Calculated properties

We ran DFT-PBEsol on NpOs2Si2 in I4/mmm and found that its magnetic moment per atom is 0.64 μ_B/atom.

We ran rev-vdW-DF2 on the (100) surface of FePd2Ni6 in C2/m (10.2 Å film) and found that its magnetic moment per atom is 0.84 μ_B/atom.

We ran GAM on Ce4TeSe3Cl4 in I4mm and found that its magnetic moment per atom is 0.33 μ_B/atom.

We ran GAM on MnPdNi3 in Cm and found that its magnetic moment per atom is 1.16 μ_B/atom.